Calculated properties

NbCu2Se4 (space group P-42m) by r2SCAN+rVV10 -> minimum Cu–Se interatomic distance 2.41 Å, minimum Nb–Se interatomic distance 2.43 Å
Be3N2 (space group Ia-3), (111) surface, ending in 3 Be over 3 Be and 6 Be by r2SCAN meta-GGA -> specific surface energy 1.36 J/m2
hcp Gd (10-11) (space group P63/mmc), Gd termination above Gd by r2SCAN meta-GGA -> displacement of surface gadolinium atoms away from the middle of the slab -0.06 Å
MgCu2-type Pt2Nd (331), Pt termination above Nd by r2SCAN meta-GGA -> work function Φ 3.62 eV
SnPtCa2O6 (space group P21/c), Ca on the Pt site by r2SCAN with HSE06 band edges (remark: further charges may be stable) -> transition level ε(2-/-) measured from the VBM 0.68 eV, transition level ε(2-/-) measured down from the CBM 2.07 eV
kermesite (Sb2OS2) (space group P-1), interstitial H by r2SCAN+rVV10 with HSE06 band edges (remark: further charges may be stable) -> transition level ε(-/+) measured from the VBM 1.88 eV, transition level ε(-/+) measured down from the CBM 0.08 eV
two-layer pseudowollastonite (CaSiO3), Dy dopant on a Ca site, at (0.09, 0.24, 0.5), Wyckoff 8f by HSE06 hybrid DFT (remark: 4f levels left out) -> transition level ε(-/+) measured from the VBM 5.73 eV, transition level ε(-/+) measured down from the CBM 0.81 eV
Sb4P6Se18 (10-4) (space group P21/c), Se termination above Se and Se by r2SCAN+rVV10 -> displacement of surface selenium atoms away from the middle of the slab -0.04 Å
BeAg2GeS4 (space group I-4), Sb dopant on a Ge site by HSE06 hybrid DFT -> transition level ε(0/+) measured from the VBM 1.53 eV, transition level ε(0/+) measured down from the CBM 1.13 eV, transition level ε(-/0) measured from the VBM 1.73 eV, transition level ε(-/0) measured down from the CBM 0.93 eV
WSr3N4 (space group Pmn21), vacant W site by r2SCAN with HSE06 band edges -> number of unpaired electrons in the -3 charge state 1
La3YO6 (space group Ia-3), Mg on Y's site by r2SCAN with HSE06 band edges (remark: further charges may be stable) -> zero-phonon line for electron capture in charge state 0 3.47 eV, lattice relaxation energy for electron capture by the 0 charge state 1.32 eV, mean phonon energy ħω for electron capture at q = 0 49 meV, lower-bound Huang-Rhys factor for capture of an electron by the defect with charge 0 27.2, classical NMP barrier (e⁻ capture, initial charge state 0) 0.88 eV, PL peak position for radiative electron capture by the 0 charge state 2.15 eV
Nb7Mo (space group P4/mmm), (100) surface, ending in Nb3Mo over 4 Nb and, on the other side, ending in 4 Nb over Nb3Mo by r2SCAN meta-GGA -> average surface formation energy 2.66 J/m2, azimuthally averaged mean surface stress (tensile > 0) 0.6 N/m